LaNb2Ru3 (space group P4/mmm) | r2SCAN+SOC | DOS near EF (about ±0.4 eV) 0.601 states/eV per atom